Calculated properties

We ran r2SCAN+rVV10 on the lanthanum iridium sulfide La4IrS3 (Cmmm) and found that its unscreened plasma energy of free electrons is 2.73 eV, its least unscreened plasma energy over polarisations is 2.18 eV, its lowest plasmon is 11.92 eV, its sunlight absorbed by an opaque piece is 62 %, its daylight through a 10 nm film is 66 % and its width of hyperbolic range is 0.00 eV.
We ran r2SCAN on the Sr-Ag-Zn compound Sr8AgZn2 (C2/m) and found that its shear modulus is 8.5 GPa, its Young's modulus is 21.9 GPa, its Poisson ratio is 0.29, its density is 3.52 g/cm³, its hydrostatic bulk modulus is 16.8 GPa and its universal anisotropy index is 0.68.